Formula  System  Method  Result
solid Rh(C6H10O)(C5H5) (C6H10O has SMILES C=CCOCC=C)  molecular crystal, space group P21/c, 4 formula units per primitive cell, hypothetical packing copied from the Co analogue  rev-vdW-DF2  mean Rh-C bond length 2.198 Å; min. intermol. C-H dist. 2.56 Å; min. intermol. O-H dist. 2.46 Å; shortest intermolecular hydrogen–hydrogen contact distance 2.21 Å; min. intermol. Rh-C dist. 4.01 Å
solid Rh(C12H21Si)(C2H4)2 (C12H21Si has SMILES Cc1c(C)c([Si](C)(C)C)[c-](C)c1C)  molecular crystal, space group P-1, 2 formula units per primitive cell  rev-vdW-DF2  mean Rh-C bond length 2.193 Å; shortest intermolecular hydrogen–hydrogen contact distance 2.06 Å; min. intermol. C-H dist. 2.80 Å; shortest intermolecular carbon–carbon contact distance 3.47 Å; min. intermol. Rh-C dist. 4.31 Å